Calculated properties

With DFT-PBEsol, we obtain for cubic TiCo [Pm-3m] (remark: not the ground state) a volume of 12.7 Å³ per atom.
Calculations on trigonal MgGe3Zn2O6 [P3m1] with DFT-r2SCAN yield a volume of 15.1 Å³ per atom.